First-principles data

The reaction MoO2(acac)2 → C10H13MoO6* + H* (by C-H scission, on the surface's metal atoms; MoO2(acac)2 = bis(acetylacetonato)dioxomolybdenum) on bare TiN(100) surface (1.78 nm² periodic slab model) was studied in rev-vdW-DF2//r2SCAN+rVV10 (remark: r2SCAN+rVV10 missed its lab check on barriers; crowded by its periodic images; the adsorbed molecule has a nearly broken bond), where its activation barrier (from the adsorbed state) equals 1.25 eV.